DFT (r2SCAN) gives Ta3Ru2W [P4/mmm] a compression modulus of 265 GPa.

PET-OMat-S (machine-learned potential) gives GaAl2P2As [Cm] a compression modulus of 74 GPa.

DFT (PBEsol) gives Al2PAs [P3m1] (+1.2% biaxial strain in the (0001) plane) a compression modulus of 73 GPa.

DFT (PBEsol) predicts that 2H-SiC [P63mc] (+1% biaxial strain in the (10-10) plane) has a compression modulus of 208 GPa. As measured, unstrained SiC (phase not stated) has a bulk modulus of 217 GPa (ceramic, hot-pressed).

DFT (PBEsol) gives GaAlP2 [P3m1] (+2% biaxial strain in the (0001) plane) a compression modulus of 75 GPa.

DFT-LDA gives ScInAlN3 [P3m1] a compression modulus of 229 GPa.

PET-OMAD-S (machine-learned potential) predicts that antifluorite Rb2Te [Fm-3m] has a compression modulus of 12 GPa.

PET-OMat-S (machine-learned potential) predicts that Ti2RuAl [Fm-3m] has a compression modulus of 145 GPa.